Computed values

CsRbOsO4 [I-4], I-4 order with 78% unlike pairs by DFT (r2SCAN) → energy relative to the I-4 order with 100% unlike pairs -0.018 meV/atom